compound & symmetry & method & elastic modulus C$_{44}$ [GPa] & isotropic Poisson ratio (VRH) \\
\hline
AgCd & Pm-3m & r2SCAN & 52.74 & 0.392 \\